Simulation summary

CdZnO2 [Pna21], (010) surface, 10.3 Å film by r2SCAN+D3(BJ)-ATM -> valence band maximum below the vacuum level 5.98 eV
Sr2SbBr [R-3m], (11-20) surface, 9.5 Å film by DFT-PBEsol -> valence band maximum below the vacuum level 3.78 eV
GaIO₆Pb [#149], (112̄0) facet, 7.8 Å film by HSEsol -> valence band maximum below the vacuum level 8.07 eV
AlBCu₂Se₄ [#82], (100) facet, 10.8 Å film by HISS+SOC -> valence band maximum below the vacuum level 6.49 eV
AlO₃Si [#162], (101̄0) facet, 4.1 Å film by DFT-PBEsol -> valence band maximum below the vacuum level 5.70 eV
HgK₂Te₂ [#12], (110) facet, 14.6 Å film by hybrid DFT (HSE06) -> valence band maximum below the vacuum level 3.87 eV
α-Rb2Te [Pnma], (010) surface, 5.5 Å film by vdW-DF3-opt2 -> valence band maximum below the vacuum level 2.80 eV; vs measured: Rb2Te (phase not stated): ionisation energy = 3.7 eV (photoemission threshold)
Cs2Sb2Al2O7 [P-3m1], (10-11) surface, 8.7 Å film by hybrid DFT (HSE06) -> valence band maximum below the vacuum level 5.05 eV